First-principles data

Within DFT-r2SCAN, AgInGeS4 (I-4) is found to have a CBM effective mass of 0.26 mₑ.

ordered SnS1.5Te0.25Se0.25 (No. 1) was studied in HSE06+D3(BJ), where its CBM effective mass equals 0.33 mₑ.